Relaxed structures from a DFT study of an O vacancy near the interface of Al2O3 on In-terminated InP(001)

They can include metastable forms and reference structures, such as a clean host or a free molecule. Learned potentials proposed many of the starting structures, and made any amorphous part.

A periodic cell (Al58H2In56O97P48, charge +2), relaxed in r2SCAN:
261
Lattice="11.8136 0 0 0 11.8136 0 0.3338 0.4991 31.6408" pbc="T T T"
In 6.468 5.72 0.003
In 0.502 0.126 0.075
O 7.949 10.884 0.075
In 9.008 3.069 0.159
In 2.778 3.325 0.21
In 11.485 6.361 0.172
In 6.103 0.049 0.406
In 8.954 9.271 0.936
In 2.961 9.106 1.024
P 4.543 4.76 1.542
P 7.436 1.789 1.7
P 10.319 4.67 1.688
P 1.572 1.726 1.804
P 1.375 7.423 1.846
P 7.348 7.506 1.755
P 10.678 10.807 1.887
P 4.592 10.66 2.029
In 5.93 3.296 3.146
In 8.999 0.345 3.218
In 0.056 3.224 3.176
In 3.1 6.09 3.214
In 8.882 6.117 3.253
In 0.09 9.131 3.332
In 3.017 0.361 3.377
In 6.017 9.012 3.365
P 1.588 4.643 4.689
P 7.423 4.663 4.742
P 10.402 7.601 4.723
P 7.547 10.592 4.686
P 4.584 1.8 4.75
P 10.418 1.811 4.751
P 4.463 7.606 4.779
P 1.605 10.588 4.796
In 0.085 0.287 6.191
In 6.058 0.253 6.172
In 3.056 3.22 6.218
In 8.939 3.241 6.232
In 0.129 6.154 6.168
In 5.995 6.159 6.228
In 8.978 9.12 6.205
In 3.064 9.131 6.274
P 1.584 1.738 7.693
P 7.502 1.724 7.706
P 4.526 4.688 7.71
P 10.459 4.705 7.687
P 1.576 7.631 7.702
P 7.486 7.656 7.687
P 4.581 10.613 7.699
P 10.447 10.605 7.684
In 8.993 6.197 9.145
In 3.086 0.277 9.151
In 8.995 0.263 9.175
In 0.116 3.223 9.165
In 6.021 3.214 9.154
In 3.068 6.172 9.171
In 0.105 9.129 9.15
In 6.032 9.126 9.184
P 7.517 4.704 10.617
P 1.594 10.611 10.622
P 10.48 1.734 10.674
P 4.548 1.76 10.657
P 1.583 4.716 10.661
P 4.569 7.615 10.668
P 10.468 7.651 10.658
P 7.522 10.599 10.668
In 0.168 0.268 12.144
In 6.065 0.306 12.099
In 3.079 3.259 12.107
In 9.001 3.258 12.087
In 6.074 6.146 12.139
In 11.939 6.189 12.149
In 3.034 9.093 12.055
In 9.003 9.123 12.126
P 4.534 10.583 13.473
P 1.614 1.821 13.63
P 7.533 1.811 13.592
P 4.58 4.675 13.646
P 10.465 4.698 13.635
P 7.593 7.591 13.636
P 1.592 7.682 13.648
P 10.504 10.573 13.616
In 3.131 0.264 14.939
In 6.028 9.133 14.89
In 9.096 0.368 14.979
In 6.036 3.189 15.14
In 11.916 3.257 15.144
In 3.093 6.185 15.051
In 9.066 6.14 15.195
In 11.871 9.058 15.179
P 7.523 10.664 16.272
P 1.501 10.805 16.443
P 4.651 7.683 16.493
P 4.739 1.433 16.587
P 1.638 4.761 16.597
P 10.47 1.746 16.659
P 7.509 4.652 16.676
P 10.63 7.453 16.813
In 3.02 2.927 17.591
In 8.914 9.074 17.595
In 3.133 9.312 17.584
In 6.372 6.511 17.954
In 0.323 0.497 18.173
In 8.944 3.112 18.176
In 6.529 11.999 18.175
O 1.601 8.141 18.414
In 0.773 6.233 18.555
O 7.272 8.223 18.633
O 1.61 1.98 18.873
O 7.898 1.456 19.102
O 4.296 3.323 19.196
O 8.55 10.369 19.318
H 9.672 4.08 19.407
O 2.761 10.377 19.526
O 3.194 6.007 19.662
Al 1.335 9.191 19.78
O 5.93 5.917 19.942
O 5.62 10.493 19.863
O 0.719 4.559 19.953
Al 4.485 4.896 19.956
Al 7.095 9.401 19.954
O 11.408 9.38 20.01
O 11.499 11.809 20.098
Al 1.131 2.89 20.296
Al 10.046 10.689 20.308
O 11.695 6.928 20.61
Al 4.015 10.905 20.703
Al 4.36 2.456 20.795
Al 7.902 1.463 20.908
O 6.208 2.321 20.95
O 11.399 2.464 21.059
O 2.187 8.345 21.103
Al 2.974 6.809 21.172
O 9.46 0.467 21.322
O 2.575 2.862 21.362
Al 0.35 5.476 21.404
O 7.021 8.294 21.384
O 4.377 0.728 21.49
Al 6.085 6.751 21.548
Al 10.895 8.317 21.453
O 9.466 9.51 21.52
O 4.644 4.11 21.579
O 8.452 3.066 21.719
Al 11.277 0.774 21.785
O 7.217 11.95 22.02
Al 10.171 3.275 22.116
Al 6.646 3.68 22.099
O 2.01 5.653 22.165
O 4.422 6.929 22.156
O 3.117 10.513 22.262
O 10.828 4.891 22.401
O 6.823 5.443 22.519
O 1.113 0.849 22.64
O 9.785 7.38 22.598
Al 8.385 8.555 22.648
Al 5.798 0.901 22.698
Al 2.944 4.104 22.653
O 12.044 9.03 22.705
Al 2.026 9.118 22.671
Al 8.836 11.521 22.982
O 10.721 11.438 23.193
O 6.241 2.55 23.435
Al 2.434 11.754 23.369
O 10.811 2.311 23.452
Al 10.135 6.03 23.657
O 1.479 3.734 23.781
O 8.451 9.967 23.816
Al 0.767 2.126 23.875
O 4.045 4.724 23.904
O 2.73 8.06 23.869
Al 3.706 6.537 24.049
O 7.533 7.677 23.98
Al 11.574 10.172 23.995
O 8.669 1.107 24.104
Al 7.121 6 24.234
O 1.621 10.355 24.32
O 3.052 1.124 24.434
O 8.826 5.158 24.417
O 6.016 12.14 24.473
O 11.612 6.357 24.603
Al 7.134 1.705 24.72
Al 1.056 5.106 24.923
O 5.23 6.833 24.868
Al 10.142 1.605 25.105
O 12.002 1.378 25.348
O 6.676 4.698 25.347
Al 2.281 8.949 25.336
Al 8.088 8.922 25.271
Al 4.945 4.502 25.411
O 2.51 5.928 25.419
O 10.864 9.514 25.429
O 6.281 9.507 25.545
O 9.339 7.534 25.746
Al 8.407 4.088 25.877
Al 11.249 7.728 25.916
O 10.109 3.28 25.975
Al 6.013 11.179 26.01
Al 3.702 1.327 26.062
O 4.591 2.902 26.124
Al 5.322 8.137 26.089
O 7.706 2.451 26.157
O 9.64 0.426 26.432
O 1.123 8.285 26.433
O 3.634 8.712 26.399
O 0.943 4.241 26.468
O 4.513 11.714 26.725
O 8.495 9.692 26.876
Al 10.166 10.496 26.91
Al 0.69 0.939 26.955
O 4.426 5.271 27.012
O 2.343 1.379 27.237
Al 2.542 5.029 27.177
O 10.996 6.473 27.209
Al 9.227 6.601 27.246
O 6.491 7.408 27.245
O 11.992 11.138 27.216
Al 11.312 3.554 27.261
O 6.873 12.041 27.337
O 8.536 5.01 27.414
Al 8.339 1.253 27.546
Al 2.517 8.026 27.808
Al 4.76 3.575 27.906
O 11.474 1.942 28.005
O 1.841 6.368 28.131
Al 7.577 8.835 28.248
Al 5.495 6.281 28.287
O 3.012 3.715 28.35
O 10.734 9.4 28.396
Al 5.339 12.054 28.517
O 4.83 1.978 28.579
Al 11.995 6.084 28.582
O 4.088 7.483 28.558
O 5.982 9.66 28.566
O 8.474 2.637 28.692
O 6.087 4.578 28.655
O 8.769 7.453 28.658
O 11.596 4.379 28.835
Al 0.346 10.329 28.76
Al 3.01 1.835 28.91
Al 7.819 4.214 28.91
O 1.926 9.468 28.874
O 9.194 12.087 28.965
O 3.624 11.872 29.3
Al 10.639 1.178 29.409
Al 5.114 8.525 29.567
Al 9.941 8.389 29.674
O 8.395 9.526 29.738
O 11.383 7.083 29.809
O 6.091 7.079 29.917
O 11.758 11.664 29.892
Al 2.958 10.455 29.985
Al 8.044 11.205 29.981
O 6.43 11.98 29.989
O 1.69 2.088 30.107
Al 0.549 3.456 30.182
O 8.107 4.811 30.596
O 10.88 2.448 30.708
O 4.124 9.337 30.714
H 4.266 3.022 30.814
O 1.283 4.711 31.166
O 10.374 8.512 31.405
O 2.092 10.822 31.454

A periodic cell (Al58H2In56O97P48, charge +2), relaxed in r2SCAN:
261
Lattice="11.8136 0 0 0 11.8136 0 0.3338 0.4991 31.6408" pbc="T T T"
In 6.461 5.708 -0.001
In 0.485 0.121 0.071
O 7.94 10.88 0.065
In 9.002 3.063 0.162
In 2.765 3.313 0.206
In 11.476 6.356 0.172
In 6.095 0.048 0.394
In 8.943 9.267 0.929
In 2.95 9.107 1.021
P 4.532 4.75 1.537
P 7.427 1.782 1.699
P 10.311 4.665 1.689
P 1.559 1.718 1.803
P 1.367 7.42 1.844
P 7.34 7.499 1.75
P 10.666 10.8 1.885
P 4.586 10.659 2.022
In 5.921 3.29 3.143
In 8.989 0.339 3.218
In 0.049 3.219 3.176
In 3.092 6.085 3.208
In 8.872 6.114 3.252
In 0.079 9.126 3.33
In 3.009 0.356 3.373
In 6.008 9.008 3.359
P 4.574 1.795 4.749
P 1.581 4.64 4.687
P 7.413 4.658 4.739
P 10.393 7.597 4.723
P 7.537 10.586 4.684
P 10.408 1.806 4.75
P 4.455 7.601 4.774
P 1.596 10.583 4.794
In 6.049 0.249 6.171
In 0.077 0.283 6.189
In 3.048 3.216 6.217
In 8.93 3.238 6.231
In 0.121 6.15 6.166
In 5.986 6.155 6.225
In 8.969 9.116 6.204
In 3.056 9.127 6.271
P 1.576 1.734 7.692
P 7.493 1.72 7.705
P 4.518 4.685 7.709
P 10.451 4.701 7.686
P 1.569 7.627 7.701
P 7.477 7.652 7.686
P 4.572 10.609 7.698
P 10.44 10.601 7.683
In 3.079 0.274 9.15
In 8.985 6.194 9.144
In 0.099 9.126 9.149
In 8.988 0.26 9.174
In 0.109 3.22 9.164
In 6.014 3.211 9.153
In 3.06 6.168 9.171
In 6.025 9.123 9.183
P 7.51 4.702 10.618
P 1.587 10.608 10.621
P 10.473 1.731 10.673
P 4.541 1.757 10.656
P 1.576 4.713 10.661
P 4.562 7.613 10.668
P 10.461 7.648 10.657
P 7.515 10.597 10.667
In 0.162 0.266 12.144
In 6.059 0.304 12.1
In 3.073 3.255 12.107
In 8.996 3.256 12.086
In 6.066 6.144 12.14
In 11.933 6.187 12.149
In 3.028 9.091 12.056
In 8.996 9.121 12.125
P 4.529 10.581 13.475
P 1.609 1.816 13.63
P 7.529 1.81 13.592
P 4.571 4.674 13.646
P 10.461 4.693 13.636
P 7.585 7.591 13.637
P 1.587 7.679 13.649
P 10.496 10.572 13.618
In 3.125 0.261 14.942
In 6.023 9.133 14.895
In 9.093 0.371 14.982
In 6.03 3.189 15.138
In 11.918 3.257 15.145
In 3.085 6.182 15.055
In 9.052 6.13 15.189
In 11.871 9.063 15.177
P 7.516 10.67 16.277
P 1.499 10.803 16.45
P 4.647 7.679 16.494
P 4.731 1.438 16.586
P 1.626 4.767 16.604
P 10.471 1.746 16.661
P 7.5 4.652 16.678
P 10.611 7.458 16.804
In 3.02 2.942 17.595
In 8.906 9.083 17.602
In 3.122 9.297 17.588
In 6.37 6.515 17.961
In 0.323 0.498 18.181
In 8.947 3.118 18.174
In 6.52 12.011 18.177
O 1.589 8.129 18.419
In 0.688 6.248 18.535
O 7.265 8.231 18.638
O 1.614 1.984 18.871
O 7.894 1.466 19.104
O 4.316 3.31 19.197
O 8.554 10.372 19.326
H 9.673 4.101 19.394
O 2.758 10.364 19.531
O 3.233 6 19.657
Al 1.329 9.181 19.783
O 0.72 4.57 19.941
O 5.959 5.902 19.948
O 5.617 10.498 19.867
Al 4.511 4.885 19.957
Al 7.093 9.41 19.961
O 11.403 9.376 20.016
O 11.506 11.807 20.102
Al 1.128 2.9 20.287
Al 10.052 10.691 20.316
O 11.669 6.924 20.606
Al 4.01 10.896 20.707
Al 4.35 2.447 20.796
Al 7.92 1.454 20.908
O 6.203 2.276 20.985
O 11.397 2.468 21.039
O 2.18 8.329 21.104
Al 2.984 6.8 21.158
O 9.472 0.468 21.324
O 2.574 2.872 21.355
Al 0.348 5.477 21.397
O 7.021 8.296 21.387
O 4.355 0.722 21.497
Al 10.887 8.316 21.459
O 9.464 9.516 21.531
O 4.665 4.095 21.578
Al 6.092 6.75 21.552
O 8.457 3.064 21.712
Al 11.281 0.785 21.798
O 7.232 11.931 22.009
Al 10.181 3.267 22.118
Al 6.646 3.679 22.102
O 2.01 5.652 22.154
O 4.426 6.928 22.155
O 3.124 10.494 22.268
O 10.832 4.887 22.402
O 6.827 5.441 22.522
O 1.12 0.831 22.619
O 9.778 7.377 22.602
Al 5.82 0.923 22.654
Al 2.937 4.106 22.652
Al 8.38 8.554 22.655
O 12.042 9.021 22.709
Al 2.024 9.103 22.671
Al 8.841 11.509 22.982
O 10.721 11.43 23.2
O 10.844 2.281 23.432
O 6.25 2.558 23.442
Al 2.435 11.742 23.361
Al 10.133 6.024 23.656
O 1.48 3.73 23.777
O 8.446 9.962 23.825
Al 0.826 2.092 23.893
O 4.045 4.725 23.895
O 2.726 8.052 23.874
Al 3.702 6.534 24.046
O 7.523 7.673 23.982
Al 11.574 10.165 23.999
O 8.669 1.107 24.093
Al 7.125 5.993 24.236
O 1.622 10.349 24.321
O 2.949 1.164 24.441
O 8.825 5.15 24.415
O 6 12.141 24.443
O 11.609 6.35 24.604
Al 7.131 1.695 24.715
Al 1.05 5.096 24.922
O 5.219 6.824 24.876
Al 10.15 1.592 25.087
Al 2.276 8.943 25.339
Al 8.079 8.916 25.276
O 11.997 1.364 25.353
Al 4.939 4.514 25.409
O 6.673 4.698 25.353
O 2.506 5.915 25.419
O 10.861 9.505 25.432
O 6.268 9.504 25.542
O 9.331 7.526 25.747
Al 8.403 4.076 25.873
Al 11.244 7.72 25.917
O 10.104 3.267 25.96
Al 5.989 11.182 25.981
Al 3.67 1.342 26.055
O 4.567 2.909 26.114
Al 5.313 8.133 26.091
O 7.695 2.443 26.154
O 1.118 8.277 26.434
O 3.627 8.709 26.405
O 9.632 12.228 26.419
O 0.936 4.231 26.467
O 4.487 11.72 26.689
O 8.486 9.682 26.88
Al 10.156 10.488 26.911
Al 0.675 0.929 26.962
O 4.42 5.269 27.017
O 2.325 1.381 27.244
Al 2.535 5.022 27.177
O 10.99 6.466 27.208
Al 9.221 6.591 27.245
O 6.484 7.405 27.247
O 11.98 11.129 27.222
Al 11.301 3.545 27.253
O 6.853 12.033 27.314
O 8.539 4.994 27.413
Al 8.328 1.239 27.531
Al 2.508 8.019 27.811
Al 4.753 3.572 27.9
O 11.456 1.934 28.005
O 1.832 6.36 28.132
Al 7.566 8.823 28.248
Al 5.488 6.274 28.288
O 3.007 3.711 28.353
O 10.724 9.388 28.399
Al 5.33 12.047 28.502
O 4.822 1.971 28.565
Al 11.986 6.073 28.582
O 4.079 7.477 28.562
O 5.973 9.655 28.567
O 8.473 2.62 28.687
O 6.084 4.569 28.651
O 8.759 7.44 28.657
O 11.585 4.369 28.83
Al 0.331 10.321 28.767
Al 3.004 1.831 28.909
Al 7.817 4.199 28.906
O 1.914 9.461 28.877
O 9.179 12.066 28.949
O 3.619 11.863 29.286
Al 10.614 1.172 29.405
Al 5.106 8.519 29.568
Al 9.931 8.376 29.673
O 8.382 9.511 29.742
O 11.369 7.068 29.811
O 6.083 7.072 29.917
O 11.736 11.66 29.894
Al 2.951 10.45 29.98
Al 8.031 11.191 29.972
O 6.421 11.977 29.976
O 1.681 2.08 30.105
Al 0.537 3.445 30.177
O 8.1 4.798 30.592
O 10.866 2.44 30.707
O 4.115 9.334 30.714
H 4.257 3.001 30.817
O 1.272 4.7 31.161
O 10.369 8.508 31.403
O 2.085 10.824 31.447

A periodic cell (Al58H2In56O97P48), relaxed in r2SCAN:
261
Lattice="11.8136 0 0 0 11.8136 0 0.3338 0.4991 31.6408" pbc="T T T"
In 6.489 5.683 0.02
In 0.486 0.134 0.069
O 7.925 10.887 0.069
In 9.021 3.042 0.164
In 2.776 3.291 0.203
In 11.515 6.311 0.176
In 6.084 0.06 0.385
In 8.931 9.252 0.887
In 2.946 9.116 1.031
P 4.53 4.746 1.527
P 7.422 1.782 1.693
P 10.309 4.653 1.692
P 7.335 7.496 1.744
P 1.55 1.718 1.803
P 1.373 7.418 1.839
P 10.65 10.789 1.857
P 4.586 10.666 2.025
In 5.908 3.284 3.132
In 8.978 0.321 3.198
In 0.034 3.206 3.179
In 3.088 6.077 3.199
In 8.864 6.108 3.241
In 5.999 9 3.35
In 0.057 9.12 3.306
In 2.991 0.348 3.367
P 4.554 1.794 4.726
P 10.387 1.789 4.733
P 1.57 4.631 4.667
P 7.395 4.655 4.718
P 10.377 7.592 4.698
P 7.524 10.578 4.665
P 4.441 7.595 4.757
P 1.571 10.573 4.769
In 6.021 0.24 6.141
In 0.097 6.135 6.139
In 11.864 0.264 6.177
In 3.026 3.204 6.205
In 8.901 3.222 6.209
In 5.963 6.143 6.213
In 3.024 9.113 6.249
In 8.948 9.101 6.187
P 10.419 4.692 7.642
P 4.537 10.606 7.649
P 1.549 1.721 7.661
P 7.453 1.711 7.665
P 4.49 4.674 7.685
P 1.532 7.613 7.66
P 7.45 7.644 7.657
P 10.41 10.583 7.658
In 8.932 0.239 9.139
In 3.045 0.255 9.129
In 5.982 3.196 9.139
In 11.879 3.203 9.128
In 3.016 6.156 9.142
In 8.953 6.175 9.117
In 5.984 9.124 9.143
In 11.873 9.095 9.131
P 4.51 1.731 10.618
P 10.411 1.718 10.599
P 1.52 4.703 10.607
P 7.478 4.692 10.577
P 4.51 7.624 10.595
P 10.411 7.628 10.63
P 1.554 10.575 10.572
P 7.463 10.582 10.624
In 3.001 9.082 12.043
In 11.883 0.214 12.06
In 6.017 0.28 12.1
In 3.016 3.232 12.05
In 8.95 3.225 12.061
In 6.025 6.175 12.068
In 11.877 6.156 12.132
In 8.922 9.092 12.105
P 1.514 1.759 13.479
P 4.521 4.704 13.503
P 4.498 10.549 13.46
P 7.499 1.786 13.556
P 10.407 4.661 13.607
P 7.49 7.598 13.611
P 1.527 7.668 13.601
P 10.401 10.569 13.554
In 3.049 0.281 14.85
In 8.988 0.302 15.032
In 5.928 3.202 15.017
In 3.085 6.186 14.971
In 6.035 9.209 14.984
In 11.859 3.131 15.059
In 8.929 6.087 15.134
In 11.769 9.06 15.099
P 4.672 1.469 16.355
P 1.668 4.614 16.41
P 1.427 10.766 16.353
P 7.387 10.785 16.421
P 4.572 7.658 16.468
P 10.492 1.661 16.636
P 7.423 4.594 16.615
P 10.462 7.463 16.711
In 2.83 9.088 17.531
In 3.08 2.874 17.578
In 8.806 9.147 17.64
In 6.305 6.455 17.925
In 9.008 3.127 18.121
In 0.454 5.987 18.119
In 0.38 0.407 18.227
O 1.402 7.793 18.411
In 6.17 0.391 18.553
O 7.248 8.121 18.607
O 1.569 2.045 18.829
H 9.883 4.364 19.006
O 8.056 1.595 19.144
O 4.36 3.301 19.209
O 2.324 10.068 19.378
O 8.425 10.245 19.49
O 3.404 6.064 19.701
O 0.694 4.73 19.878
Al 1.013 8.7 19.853
Al 4.601 4.874 19.968
O 6.09 5.829 19.972
Al 6.935 9.223 19.973
O 11.14 9.316 19.966
O 5.205 9.563 20.14
O 11.483 11.774 20.122
Al 1.114 3.019 20.221
Al 9.96 10.727 20.343
Al 3.588 9.885 20.605
O 11.977 7.253 20.848
Al 8.01 1.5 20.915
Al 4.396 2.488 20.854
O 11.404 2.534 20.969
O 6.259 2.286 21.06
Al 3.14 6.825 21.205
O 2.461 8.447 21.174
O 2.558 3.008 21.284
O 9.53 0.526 21.373
Al 0.462 5.641 21.367
O 7.199 8.189 21.43
O 4.709 4.126 21.606
Al 6.192 6.714 21.559
Al 10.852 8.487 21.605
O 8.547 3.143 21.709
Al 11.335 0.844 21.785
O 9.496 9.752 21.789
O 4.278 1.118 22.05
O 7.288 11.978 22.037
Al 10.278 3.342 22.112
Al 6.772 3.705 22.13
O 2.103 5.711 22.159
O 4.554 6.934 22.23
O 3.085 10.613 22.175
O 10.912 5.002 22.328
O 1.204 0.942 22.511
Al 2.99 4.151 22.648
O 6.922 5.449 22.572
Al 5.936 1.049 22.706
O 9.8 7.464 22.654
O 0.279 9.204 22.691
Al 8.379 8.628 22.753
Al 2.056 9.276 22.822
Al 2.849 0.428 22.863
Al 8.919 11.485 22.989
O 10.803 11.563 23.332
O 10.953 2.358 23.421
O 6.421 2.657 23.515
Al 10.21 6.067 23.638
O 1.537 3.773 23.782
Al 0.985 2.072 23.931
O 4.092 4.758 23.914
O 2.794 8.08 23.897
Al 3.766 6.567 24.049
O 8.42 10.022 23.956
O 8.738 1.134 24.101
O 7.549 7.707 24.073
Al 11.699 10.29 24.09
Al 7.223 6.008 24.267
O 2.832 1.3 24.418
O 8.919 5.186 24.433
O 1.67 10.279 24.42
O 6.06 0.409 24.487
O 11.663 6.391 24.614
Al 7.234 1.727 24.759
Al 1.102 5.118 24.925
Al 10.24 1.578 25.028
O 5.246 6.811 24.955
O 12.044 1.387 25.37
Al 5.003 4.595 25.422
O 6.754 4.746 25.409
O 2.552 5.936 25.45
Al 2.313 8.938 25.392
Al 8.095 8.948 25.359
O 10.899 9.535 25.456
O 6.275 9.535 25.617
O 9.367 7.566 25.81
Al 8.478 4.09 25.887
Al 11.283 7.755 25.944
Al 3.662 1.405 26.004
O 10.152 3.265 25.956
Al 6.009 11.233 25.98
O 4.585 2.969 26.116
Al 5.342 8.143 26.139
O 7.741 2.473 26.218
O 9.678 0.429 26.428
O 0.976 4.253 26.477
O 1.155 8.268 26.501
O 3.661 8.701 26.472
O 4.505 11.799 26.668
Al 10.189 10.504 26.928
Al 0.711 0.936 26.97
O 8.517 9.7 26.958
O 4.467 5.301 27.06
O 2.354 1.419 27.242
Al 11.343 3.545 27.244
Al 2.577 5.044 27.179
O 11.035 6.472 27.219
Al 9.272 6.598 27.278
O 6.521 7.425 27.301
O 12.015 11.142 27.253
O 6.878 12.053 27.337
O 8.611 4.992 27.443
Al 8.378 1.245 27.535
Al 4.79 3.601 27.897
Al 2.542 8.021 27.854
O 11.496 1.943 28.023
O 1.882 6.355 28.174
Al 5.525 6.284 28.326
Al 7.608 8.812 28.304
O 3.043 3.735 28.368
O 10.767 9.388 28.43
Al 5.355 12.105 28.492
O 4.856 2.014 28.59
Al 12.03 6.071 28.584
O 4.111 7.482 28.629
O 8.557 2.612 28.734
O 6.139 4.574 28.668
O 8.803 7.43 28.702
O 6.039 9.655 28.652
O 11.612 4.37 28.832
Al 0.366 10.331 28.789
Al 3.034 1.863 28.898
Al 7.87 4.191 28.914
O 1.949 9.475 28.916
O 9.2 12.048 28.954
O 3.651 11.887 29.277
Al 10.618 1.186 29.4
Al 5.143 8.523 29.619
Al 9.985 8.367 29.698
O 11.419 7.062 29.821
O 8.438 9.504 29.803
O 11.747 11.675 29.907
O 6.12 7.071 29.958
Al 2.994 10.479 29.99
Al 8.032 11.187 29.969
O 6.437 12.009 29.974
O 1.72 2.099 30.112
Al 0.559 3.447 30.17
O 8.133 4.79 30.608
O 10.898 2.436 30.721
O 4.148 9.362 30.745
H 4.296 2.961 30.86
O 1.284 4.7 31.171
O 10.406 8.471 31.435
O 2.117 10.86 31.452
